DFT results

HISS run on O interstitial in the interfacial region of Al2O3 on Ga-terminated (001) GaAs, 0.5 Å into the GaAs from interface 2, the lower cation-terminated (001) face of GaAs against Al2O3, bonded to 1 As + 1 Ga at charge 0, bonded to 1 Al + 2 Ga at charge -2 (remark: one site in one model; one charge is only metastable; its depth differs with its charge; the same calculation in HSE06 missed its lab check) finished: Fermi level position above the GaAs VBM where the stable charge state changes between 0 and -1 = 2.08 eV
HISS run on an As vacancy near the interface of HfO2 on GaAs(110), 3.1 Å into the GaAs from interface 1, the upper (110) face of GaAs against HfO2, at a site bonded to 4 Ga (remark: one site in one model; the defect moves or rebonds away from this site; not converged with the cell's size; the same calculation in HSE06 missed its lab check) finished: Fermi level position above the GaAs VBM where the stable charge state changes between -1 and -3 = 1.29 eV